a free-standing (100) film of 6 cation layers cut from monoclinic (P21/c) Hf0.5Zr0.5O2, Hf and Zr in alternate planes, with 2 HCl taken up on each face per 27 Å² cell; HSE06 on r2SCAN+rVV10 geometries (remark: not checked against measurements); surface energy (mean of both faces, relative to the crystal and free HCl at 0 K) -0.08 J/m²; energy relative to the bulk monoclinic (P21/c) phase and free HCl at 0 K -23.7 meV per cation; energy change from the bare film (per HCl taken up, negative if favorable) -1.539 eV
a free-standing (-111) film of 2 cation layers cut from monoclinic (P21/c) ZrO2, with 4 × (O replaced by 2 F) on each face per 44 Å² cell; r2SCAN+rVV10 (remark: not checked against measurements; it may have no barrier to the lower form; only metastable); surface energy (mean of both faces, relative to the crystal and free HF and H2O at 0 K) -1.05 J/m²; energy relative to the bulk monoclinic (P21/c) phase and free HF and H2O at 0 K -724.1 meV per cation; energy change from the bare film (per O replaced by 2 F, taking up HF and giving off H2O, negative if favorable) -1.639 eV; energy above the lowest structure found for this film 70 meV per cation; magnitude of the difference between its faces' vacuum levels 0.06 eV; change in ionisation energy from the bare film (from the bulk band edge, mean of both faces) 2.78 eV
free-standing rutile (P42/mnm) TiO2(001) slab with 10 cation layers, adsorbate-free; PBEsol on r2SCAN+rVV10 geometries (remark: not checked against measurements); surface energy (mean of both faces) 1.31 J/m²; magnitude of the difference between its faces' vacuum levels 0.02 eV
unsupported (011) nanosheet comprising 8 cationic layers of m-HfO2 (P21/c), under -1.5% biaxial strain, clean surfaces; r2SCAN on r2SCAN+rVV10 geometries (remark: not checked against measurements); surface energy (mean of both faces, relative to the equally strained crystal) 1.78 J/m²; energy relative to the bulk monoclinic (P21/c) phase without strain 526.9 meV per cation; energy of the equally strained crystal that it was cut from relative to the bulk monoclinic (P21/c) phase without strain 24.7 meV per cation; magnitude of the difference between its faces' vacuum levels 0.00 eV
nickel monosilicide (No. 62), (001) surface plane, outer planes as cut: Si/Si/Ni/Ni at depths of 0.0/0.9/1.5/2.2 Å, axes: 5.2 × 3.4 × 5.6 Å; optB88-vdW//rev-vdW-DF2 (remark: not checked against measurements); surface energy (at mid-range chemical potentials) 1.96 J/m²
free-standing (01-11) film of 6 cation layers cut from hexagonal (P-3m1) La2O3, indexed on a 3.9 × 3.9 × 6.1 Å cell, 2×1 cell, with 1 × (O replaced by 2 F) on each face per 55 Å² cell; one-shot HSE06 on r2SCAN+rVV10 orbitals and geometries (remark: not checked against measurements); surface energy (mean of both faces, relative to the crystal and free HF and H2O at 0 K) -0.25 J/m²; energy relative to the bulk hexagonal (P-3m1) phase and free HF and H2O at 0 K -70.9 meV per cation; energy change from the bare film (per O replaced by 2 F, taking up HF and giving off H2O, negative if favorable) -3.152 eV; change in ionisation energy from the bare film (from the bulk band edge, mean of both faces) 0.69 eV
nickel monoaluminide (No. 221), (5 5 -1) surface plane, miscut from (110), not reconstructed, second most favorable edge in PBEsol at the middle of the chemical potential range, most undercoordinated atom Ni with 7 neighbors, 0.5 Al atoms per period short of the bulk-plus-terrace count; RPBE on rescaled PBEsol geometries (remark: not checked against measurements); surface energy (chemical potentials midway between the pure elements' limits) 1.61 J/m²
a free-standing (0001) film of 10 cation layers cut from wurtzite (P63mc) AlN, 2×2 cell, with 1 × (N³⁻ added on the positive face and N³⁻ taken off on the negative face) per 33 Å² cell; LDA on r2SCAN+rVV10 geometries (remark: not checked against measurements; unsure, as the film's gap is nearly or fully closed in r2SCAN+rVV10); surface energy (mean of both faces) 3.36 J/m²; energy relative to the bulk wurtzite (P63mc) phase 349.3 meV per cation; energy change from the bare film (per pair of charges put on the faces, negative if favorable) -2.039 eV; vacuum level at the polarization's positive face minus that at its negative face -0.26 eV
free-standing rutile (P42/mnm) GeO2(101) slab with 4 cation layers, adsorbate-free; r2SCAN+rVV10 (remark: not checked against measurements); surface energy (mean of both faces) 2.06 J/m²; energy relative to the bulk rutile (P42/mnm) phase 742.7 meV per cation; magnitude of the difference between its faces' vacuum levels 0.00 eV
titanium monosilicide (No. 62), (201) surface plane, outer planes as cut: Si/Si/TiSi/Ti at depths of 0.0/0.3/0.9/1.5 Å, axes: 6.5 × 3.6 × 5.0 Å; optB88-vdW//rev-vdW-DF2 (remark: not checked against measurements); surface energy (at mid-range chemical potentials) 2.23 J/m²
a free-standing (010) film of 10 cation layers cut from β (C2/m) Ga2O3, indexed on a 12.2 × 3.0 × 5.8 Å cell, with 2 NH3 taken up on each face per 69 Å² cell; r2SCAN+rVV10 (remark: not checked against measurements); surface energy (mean of both faces, relative to the crystal and free NH3 at 0 K) 0.88 J/m²; energy relative to the bulk β (C2/m) phase and free NH3 at 0 K 189.8 meV per cation; energy change from the bare film (per NH3 taken up, negative if favorable) -1.945 eV
unsupported MgO(100) film (NaCl structure, Fm-3m, 4 cation layers), adsorbate-free; PBEsol on r2SCAN+rVV10 geometries (remark: not checked against measurements); surface energy (mean of both faces) 1.00 J/m²; energy relative to the bulk rock salt (Fm-3m) phase 273.3 meV per cation; magnitude of the difference between its faces' vacuum levels 0.00 eV
tungsten (No. 229), (750) surface plane, vicinal to (110), no surface reconstruction; RPBE on rescaled PBEsol geometries (remark: not checked against measurements); surface energy 3.37 J/m²; vs lab value: W (Im-3m): mean surface energy 2.9 J/m² (crystal-vapor)
nickel disilicide, (331) surface plane, fluorite structure, unreconstructed, terrace ending in a whole Si-Ni-Si layer, vicinal to (111), second lowest-energy edge termination in PBEsol at midway chemical potentials, whose least coordinated atom is Ni with 4 neighbours, with 1 fewer Si atom per period than the crystal and its terraces would have; PBEsol (remark: not checked against measurements); surface energy (chemical potentials midway between the pure elements' limits) 1.57 J/m²
unsupported 7-cation-layer slab model of the (100) surface of cubic fluorite CeO2 (Fm-3m), adsorbate-free; r2SCAN+rVV10 (remark: not checked against measurements); surface energy (mean of both faces) 1.92 J/m²; energy relative to the bulk cubic (fluorite, Fm-3m) phase 505.2 meV per cation; magnitude of the difference between its faces' vacuum levels 0.00 eV
free-standing rutile (P42/mnm) SnO2(100) slab with 8 cation layers, adsorbate-free; r2SCAN+rVV10 (remark: not checked against measurements); surface energy (mean of both faces) 1.68 J/m²; energy relative to the bulk rutile (P42/mnm) phase 399.0 meV per cation; magnitude of the difference between its faces' vacuum levels 0.01 eV
cobalt disilicide, (335) surface plane, CaF₂ structure, non-reconstructed, cut off-axis from (111), complete Si–Co–Si sandwich atop each terrace, step-edge termination with the next-to-lowest PBEsol energy midway between the Si-rich and Co-rich limits, fewest neighbors on Si (5), no excess of either element; PBEsol (remark: not checked against measurements); surface energy 2.12 J/m²